Formula, Space group, Case, Functional, Remark, Result
an isolated pair of neutral Cl and Cd atoms, -, "lowest electronic state found, spin-unrestricted", scalar-relativistic r2SCAN, -, number of excess majority-spin electrons at a distance of 1.3 Å 1; number of excess majority-spin electrons at a distance of 1.4 Å 1; number of excess majority-spin electrons at a distance of 1.5 Å 1; number of excess majority-spin electrons at a distance of 1.6 Å 1; number of excess majority-spin electrons at a distance of 1.8 Å 1; number of excess majority-spin electrons at a distance of 2 Å 1
gas-phase dissociative electron attachment e⁻ + RuCpH(CO)2 → RuCpH(CO)⁻ + CO, -, -, r2SCAN-D4//ωB97X-D3(BJ), not checked against measurements, 0 K thermochemical threshold energy 1.17 eV
"amorphous Si3N4 film surface with NH2 and NH site densities of 4.3 and 4.3 nm⁻², respectively", -, "reaction N-H* + MoCl5 → N-MoCl4* + HCl at a full inhibitor layer of trichloro(propyl)silane (bound by Si(nPr)Cl3 + H* → SiC3H7Cl2* + HCl; 2.6 per nm²), 1.16 nm² cell, gas at 10 Pa", transition-state theory on HSE06-D3(BJ)//r2SCAN+rVV10, "not checked against measurements; from a constrained structure, not a true saddle; its edge-sharing tetrahedra may be unusually reactive; one patch of a glass that a learned potential made; the slab has a lower form; with estimated vibrations", log10 of the back-reaction rate constant in s⁻¹ at 400 °C 11.3; log10 γ (γ = reaction probability per collision) at 400 °C -13.3
CH3CHCH2_ads on ruthenium (10-11), -, -, rev-vdW-DF2, -, change in zero-point vibrational energy (ZPVE) upon adsorption -0.04 eV; Bader charge on the adsorbate (net) -0.31 e; Δφ on adsorption at 0.93 nm² per adsorbate -0.66 eV; highest harmonic vibrational frequency of the adsorbate 3035 cm-1
*CH3O → *CH3 + *O over Rh(111), -, -, r2SCAN+rVV10//rev-vdW-DF2, the same calculation in rev-vdW-DF2 missed its lab check; the slab's lower magnetic state isn't used, Ea from the adsorbed reactant 1.42 eV
an isolated pair of neutral Ne and Pt atoms, -, "lowest electronic state found, the interaction energy over the bare nuclei's repulsion", scalar-relativistic r2SCAN, "not checked against measurements; lacks spin-orbit coupling, which matters here", screening function at an interatomic distance of 2.6 Å 1.54e-05; screening function at an interatomic distance of 2.8 Å 5.67e-06
6-atom Cu cluster on the Ta(110) surface, -, "lowest form found, unreacted with the surface", r2SCAN+rVV10, this method missed its lab check, per-atom dissociation energy of the supported cluster into isolated adatoms 0.12 eV; ΔE for detaching one adatom to infinite separation on the surface 0.22 eV; E/atom above the bulk metal -0.08 eV; binding energy per atom relative to free atoms (positive = bound) 4.22 eV; fragmentation energy into adsorbed clusters of 4 and 2 atoms 0.24 eV; fragmentation energy into adsorbed clusters of 3 and 3 atoms 0.22 eV
low-density amorphous InGaZnO4 (5.53 g/cm³), -, "Ga atom (bonded to 4 O; 3.61 Å from the defect) at interstitial H (charge -1; as a hydroxyl; nearest metals Zn at 2.4 Å, Zn at 2.5 Å, Zn at 2.6 Å, In at 3.3 Å and Ga at 3.4 Å)", LAK on r2SCAN geometries, "such values missed their lab check; a learned potential made the glass; it may ionize in a larger cell; metals trap two of the electrons, and in HSE06 such forms are almost never as stable as charge +1; includes a lasting rearrangement of the glass", ⁷¹Ga QCC (C_Q) -9.4 MHz
zincblende boron monophosphide, F-43m, "H on the P site, neutral, H relaxed off the site", PBEsol, "from a small supercell, whose images affect the defect strongly", minimum hydrogen–boron separation within the combined coordination environment of H and its starting site 1.19 Å; k_stretch(H–B) for the B closest to H among those adjacent to it or to its initial site 20.9 eV/Å²; H–B distance for the 2nd to 4th nearest B atoms among the neighbors of H and of its initial site 2.54 Å; longitudinal spring constant between hydrogen and its 2nd through 4th nearest boron atoms among the neighbors of its relaxed and initial positions 0.4 eV/Å²; interatomic distance from H to each of its 3 nearest P among the neighbours of H and of its original site 2.55 Å; k_stretch(H–P) for the 3 nearest P neighbouring H or its starting site 1.2 eV/Å²
O-deficient orthorhombic Pca2_1 Hf0.5Zr0.5O2 with uncompensated vacancies on 1.56% of the O sites, -, "(111) film at -2% biaxial strain, one quasi-random Hf16Zr16O63 cell, single domain, axis 1 the long one and 3 along the polarization as counted from fluorite", r²SCAN, not checked against measurements, piezoelectric stress constant e33 -1.92 C/m2; piezoelectric stress constant e31 -1.38 C/m2; piezoelectric stress constant e32 -1.71 C/m2; piezoelectric stress constant e15 -0.19 C/m2; piezoelectric stress constant e24 0.73 C/m2
*SiI2N(C(CH3)(NCH3))(CH3) → *Me-amd + *SiI2 on CoSi(100) (Co/Si-term.), -, "Me-amd: N,N'-dimethylacetamidinate", rev-vdW-DF2, this method missed its lab check; further bonds break past the saddle, Ea from the adsorbed reactant 0.13 eV
the reaction CH2CH* → C2H2* + H* on Si-terminated hexagonal MoSi2(10-11), -, -, harmonic transition-state theory on r2SCAN+rVV10//rev-vdW-DF2, "the same calculation in rev-vdW-DF2 missed its lab check on barriers; the saddle has no imaginary mode on a rigid slab; the barrier may be too low, as DFT didn't follow the whole path", "log10(k1/s⁻¹), forward step, T = 200 °C 4.8; log10(k1/s⁻¹), forward step, T = 300 °C 6.3; log10(k1/s⁻¹), forward step, T = 400 °C 7.3; 300 °C reverse rate constant per site at unit coverages, log10(k/s⁻¹) 3.4"
amorphous SiO2 with 4.1 OH/nm², -, "reaction [C7H17NO2Si]H* + MoO2Cl2 → [C7H17NO2Si]MoO2Cl* + HCl at a full inhibitor layer of (3-aminopropyl)triethoxysilane (bound by APTES + H* → SiC7H18NO2* + C2H6O; 1.4 per nm²), less one molecule per cell,, 1.45 nm² cell, gas at 10 Pa", transition-state theory on r2SCAN+rVV10, not checked against measurements; one patch of a glass that a learned potential made; the slab has a lower form; with estimated vibrations, log10 of the desorption rate constant of the gaseous product in s⁻¹ at 400 °C 13.1; log10 γ (γ = reaction probability per collision) at 400 °C -5.0
gas-phase reaction BMe2(NEtMe) → BMe2 + NEtMe, -, -, a collision-limit estimate on PBE0-D3(BJ), not checked against measurements, log10 of the upper limit to the high-pressure-limit rate constant (s⁻¹) at 200 °C -34.1; log10 of the upper limit to the high-pressure-limit rate constant (s⁻¹) at 300 °C -24.6; log10 of the upper limit to the high-pressure-limit rate constant (s⁻¹) at 400 °C -17.9
Al5Mo, R-3c, native Al interstitial, r2SCAN + transition-state theory with r2SCAN vibrations, this method missed its lab check on diffusion in compounds, "log₁₀(Dd / cm² s⁻¹) of the defect itself at 300 °C, perpendicular to the c axis -4.5"
gas-phase reaction Ge(SiMe3)4 → Ge(SiMe3)3 + SiMe3, -, -, a collision-limit estimate on PBE0-D3(BJ), not checked against measurements, log10 of the upper limit to the high-pressure-limit rate constant (s⁻¹) at 200 °C -11.9; log10 of the upper limit to the high-pressure-limit rate constant (s⁻¹) at 300 °C -6.1; log10 of the upper limit to the high-pressure-limit rate constant (s⁻¹) at 400 °C -2.0
SrCd2, Imma, "r2SCAN structure, axes a < b < c", PBEsol + Boltzmann transport with a constant relaxation time, the same calculation in r2SCAN missed its lab check on Hall coefficients for a constant mean free path, "ordinary RH (B ∥ a, B → 0, 295 K) -2.69 ×10⁻¹⁰ m³/C; initial slope dρ_H/dB of the ordinary Hall resistivity for B ∥ b at 295 K (negative if electron-like) 6.42 ×10⁻¹⁰ m³/C; low-field ordinary RH (295 K, H ∥ c) 1.37 ×10⁻¹⁰ m³/C; direction-averaged initial slope dρ_H/dB of the ordinary Hall resistivity at 295 K (negative if electron-like) 1.70 ×10⁻¹⁰ m³/C"
gas-phase ion-pair formation e⁻ + InBr3(thf) → InBr3⁻ + THF⁺ + e⁻, -, thf: tetrahydrofuran, PBE0-D3(BJ)//ωB97X-D3(BJ), not checked against measurements, 0 K thermochemical threshold energy 7.64 eV
2H-tungsten(IV) selenide, -, "Pt interstitial, in the growth that favours it most, with chemical potentials relative to the elements of -0.19 eV for Pt", r2SCAN+rVV10 with HSE06 band edges, a lower state may be missing; the defect may not keep this charge in a larger cell; not checked against measurements, ΔEf(q = +2) with the Fermi energy at the VBM 2.82 eV; ΔEf(q = +1) with the Fermi energy at the VBM 2.58 eV
ordered Ge0.25Si0.75, P-4m2, "vanadium on the Si site, an ordered alloy, on the 2g site with 2 Si + 2 Ge neighbours at a mean 2.38 Å", HSE06, -, "closest vanadium–silicon distance, charge state 0 2.45 Å; V dopant offset from the lattice site at q = 0 0.01 Å; closest vanadium–silicon distance, charge state -1 2.46 Å; V dopant offset from the lattice site at q = -1 0.02 Å"
amorphous-phase Ru2Al3, -, melt-quenched, PBEsol, a learned potential made the glass, typical spacing between each ruthenium atom and the closest other ruthenium atom 2.86 Å; typical Ru–Al distance (closest Al to each Ru) 2.46 Å; typical spacing between each aluminum atom and the closest other aluminum atom 2.61 Å
"initially bare α-Al2O3(0001), after replacing 2.9 O per nm² by 2 F each", -, 1.37 nm² cell, r2SCAN+rVV10, -, vacuum-referenced valence-band maximum (VBM) of the slab -7.42 eV; conduction band minimum of the slab relative to vacuum -2.12 eV
organosilicate glass (SiCOH) with 25% of the bridging O atoms replaced by CH2 (Si32C16O48H32 supercell), -, "one CO2 molecule, at one cell's bottleneck, in a ring of 8 Si, 2 C and 6 O atoms, centred 1.58 Å from the nearest atom of the undisturbed glass, closest contact O to H 2.32 Å", r2SCAN+rVV10, the glass is a bond-switching model, "jump length across the barrier 2.3 Å; max. net displacement of a matrix atom in the diffusion jump 0.5 Å; diffusion barrier of that individual hop from its less stable site, with coarser settings 0.15 eV; single-hop migration barrier from the deeper site (coarser settings) 0.29 eV"
"metal-insulator-metal stack (amorphous HfO2, TiN(001) electrodes, O excess of 5.2 atoms/nm²)", -, Hf atom (bonded to 6 O at 1.99 to 2.24 Å and 1 Cl at 2.90 Å; bonded to the added Cl; 3.0 Å into the amorphous HfO2 from the electrode's outer plane) at Cl on N's site (in the electrode's outer plane) in a stack, LAK ΔSCF on r2SCAN geometries, "atoms' shifts narrowly missed their lab check; one small model of the interface; the stack has a lower, rebuilt form; includes a wider rearrangement of the stack; atoms move off their sites; the oxide's binding energies are probably too high", "Hf 4f core-level shift relative to the free HfF4 molecule (solid BE from EF, molecular BE from E_vac) -8.28 eV"
cassiterite (stannic oxide), -, P on the O site, r2SCAN with HSE06 band edges, a charge may not be stable; an unsure finite-size correction; the host's gap may be too narrow; this method missed its lab check, (5+/3+) thermodynamic transition level above the valence band edge 2.04 eV; (5+/3+) thermodynamic transition level below the conduction band edge 0.81 eV; (3+/1+) thermodynamic transition level above the valence band edge 2.47 eV; (3+/1+) thermodynamic transition level below the conduction band edge 0.38 eV
reaction Al(Me-amd)* → Al* + Me-amd* on Al-terminated θ-CuAl2(001), -, "Me-amd: N,N'-dimethylacetamidinate", harmonic transition-state theory on RPBE//rev-vdW-DF2, -, "log10(k1/s⁻¹), forward step, T = 200 °C 13.0; log10(k1/s⁻¹), forward step, T = 300 °C 13.1; log10(k1/s⁻¹), forward step, T = 400 °C 13.1; 300 °C reverse rate constant per site at unit coverages, log10(k/s⁻¹) 5.0"
zincblende Si0.5Ge0.5, F-43m, "Si vacancy defect paired with the H interstitial, an ordered alloy, charge -2, spin 1/2, about Cs symmetry, nucleus: Si with 4 Ge at 2.40 Å, 6.19 Å from the atom with the most spin, mean of 2 alike", DD-PBE0 on HSE06 geometries, -, site spin magnetisation (Voronoi-cell integration) 0.009 electrons
a single Mo adatom on monolayer MoTe2, -, -, rev-vdW-DF2, "the same calculation in r2SCAN+rVV10 missed its lab check on barriers; the adatom is metastable, as it's lower once it enters or rearranges the surface; assumes that the spin changes freely along the path; functionals disagree on its spin", lowest hopping diffusion barrier 0.274 eV
decomposition of surface-bound C2H5 to CH3* and CH2* on Ru/Si-terminated CsCl-type RuSi (110), -, -, RPBE//rev-vdW-DF2, -, Ea from the adsorbed reactant 2.06 eV
decomposition of adsorbed Al(CH3CH(CH3)O)I2 to adsorbed AlI2 and CH3CH(CH3)O on aluminum-terminated Al3Ti(110), -, -, RPBE//rev-vdW-DF2, this method puts whole depositions too far uphill, "surface reaction energy ΔE, each adsorbate in its own cell 0.22 eV"
gas-phase dissociative electron attachment e⁻ + Si2Me6 → SiMe3⁻ + SiMe3, -, -, r2SCAN-D4//ωB97X-D3(BJ), not checked against measurements, 0 K thermochemical threshold energy 2.45 eV
the gas-phase ion-pair formation e⁻ + Ge(NHMe)(NEtMe) → Ge(NEtMe)⁻ + NHMe⁺ (rearranged) + e⁻, -, -, ωB97M-V//ωB97X-D3(BJ), not checked against measurements; a ground state's spin is unsure, 0 K thermochemical threshold energy 8.95 eV